[PET-MAD-S 1.6 (machine-learned potential)] InHf2N (P63/mmc, no. 194): bulk modulus = 126 GPa
[PET-OMat-S (machine-learned potential)] TiPdS2 (P-6m2): bulk modulus = 80 GPa
[PET-OMAD-S (machine-learned potential)] In2SSe2 (Cm, no. 8): bulk modulus = 23 GPa
[DFT (PBEsol)] PbInI2Br (Cm, no. 8): bulk modulus = 11 GPa
[DFT (PBEsol)] Al6Sc2Y (P6/mmm, no. 191): bulk modulus = 84 GPa
[DFT (PBEsol)] ZrTiSi (Ima2): bulk modulus = 138 GPa
[Stillinger-Weber (force field)] Hg4SSe3 (P3m1): bulk modulus = 55 GPa
[hybrid DFT (HSE06)] PbAlMn2 (I4mm, no. 107): bulk modulus = 122 GPa
[MACE-MPA-0 (machine-learned potential)] Ni2PdGe4 (R-3m, no. 166): bulk modulus = 116 GPa
[PET-OMAD-S (machine-learned potential)] Zn3CuIr2 (Cmmm, no. 65): bulk modulus = 187 GPa
[DFT (PBEsol)] BiIn3Sb4O12 (P1, no. 1): bulk modulus = 23 GPa
[DFT (PBEsol)] GaInSTe (Pm, no. 6): bulk modulus = 27 GPa
[DFT (PBEsol)] ZnTiZr4 (P4/mmm, no. 123): bulk modulus = 102 GPa
[DFT (PBEsol)] Ag5Pt (P-62m, no. 189): bulk modulus = 140 GPa
[SG4] ZnBeS2 (Pmn21, no. 31): bulk modulus = 87 GPa
[DFT (PBEsol)] HfBiCuS4 (Imma, no. 74): bulk modulus = 76 GPa
[DFT (PBEsol)] SnZrSe4 (I-4): bulk modulus = 13 GPa
[DFT (PBEsol)] Mo2BaO4 (Imma, no. 74): bulk modulus = 129 GPa
[DFT (PBEsol)] Nb5Cr (Cmmm): bulk modulus = 189 GPa
[DFT (r2SCAN)] L12 TiAl3 (Pm-3m): bulk modulus = 116 GPa; vs measured: TiAl3 (tI8, I4/mmm): bulk modulus = 105.6 GPa (polycrystal, average of single-crystal constants)
[DFT (PBEsol)] La4Cd3Ga (R-3m): bulk modulus = 52 GPa
[DFT (PBEsol)] In5AlP6 (P3m1): bulk modulus = 70 GPa
[DFT (r2SCAN)] IrVGe (F-43m, no. 216): bulk modulus = 206 GPa
[GAM] Sc2O2Se (P-3m1, no. 164): bulk modulus = 115 GPa